* intermetallic Cu₃In (#139), (100) face, slab thickness = 3.8 Å: r2SCAN γ_surf 1.2 J m⁻²
* Cs₂TaF₂Br₄ (#12), (110) face, slab thickness = 18.3 Å: SevenNet-0 (machine-learned potential) γ_surf 0.0 J m⁻²
* intermetallic CaYRhGa (#38), (010) face, slab thickness = 6.0 Å: HSE06 (remark: doubtful: it includes the strain energy of another functional's geometry) γ_surf 1.0 J m⁻²
* Hg₃STe₂ (#44), (100) face, slab thickness = 6.7 Å: r2SCAN+D4 γ_surf 0.3 J m⁻²
* intermetallic Mg₂LaPd (#63), (100) face, slab thickness = 10.7 Å: optB88-vdW (remark: doubtful: it includes the strain energy of another functional's geometry) γ_surf 1.0 J m⁻²
* cesium silver bismuth chloride (Cs₂AgBiCl₆) (#87), (100) face, slab thickness = 11.3 Å: PBEsol γ_surf 0.2 J m⁻²
* lithium beryllium nitride (LiBeN) (#14), (001) face, slab thickness = 4.7 Å: PBEsol γ_surf 2.6 J m⁻²
* Pb₃Sn₂SeTe₄ (#139), (110) face, slab thickness = 6.3 Å: optB88-vdW γ_surf 0.3 J m⁻²
* potassium sodium vanadium oxide (KNa₂VO₄) (#121), (100) face, slab thickness = 8.6 Å: r2SCAN γ_surf 0.6 J m⁻²
* palladium fluoride (PdF₄) (#43), (100) face, slab thickness = 13.8 Å: r2SCAN-L (remark: doubtful: it includes the strain energy of another functional's geometry) γ_surf 1.0 J m⁻²
* intermetallic Mg₂Sc₂Zr (#139), (101) face, slab thickness = 9.5 Å: LDA (remark: doubtful: it includes the strain energy of another functional's geometry) γ_surf 1.4 J m⁻²
* Ti3CuGa3 (C2/m), (100) surface, 9.8 Å film: LDA (remark: doubtful: it includes the strain energy of another functional's geometry) γ_surf 2.5 J m⁻²